Calculated properties

We ran hybrid DFT (HSE06) on CaSc2Si2O8 (P-3c1) and found that its calculated band gap is 6.35 eV.
When Ti3InO6 (R3) is calculated with SevenNet-l3i5 (machine-learned potential), the volume is 11.6 Å³/atom.
When ordered GeSe0.75S0.25 (P-1) is calculated with DFT (LDA), the volume is 20.7 Å³/atom.
We ran DFT-PBEsol on FeCr2Te4 (Fd-3m) and found that its volume is 24.1 Å³/atom.